Calculated properties

| crystal | theory | remark | jump rate per path along the easiest diffusion direction at 25 °C [s⁻¹] | jump rate per path along the easiest diffusion direction at 100 °C [s⁻¹] | jump rate per path along the easiest diffusion direction at 250 °C [s⁻¹] | jump rate per path along the easiest diffusion direction at 400 °C [s⁻¹] |
|---|---|---|---|---|---|---|
| single F atom adsorbed on Cu(110) | transition-state theory on PBEsol with r²SCAN+rVV10's prefactor | the same calculation in r2SCAN+rVV10 missed its lab check on barriers | 2.2e+06 | 4.3e+07 | 1.3e+09 | 8.7e+09 |
| single Ta atom adsorbed on Ru(0001) | transition-state theory on RPBE with r²SCAN+rVV10's prefactor | the same calculation in r2SCAN+rVV10 missed its lab check on barriers | 5700 | 300000 | 2.7e+07 | 3.4e+08 |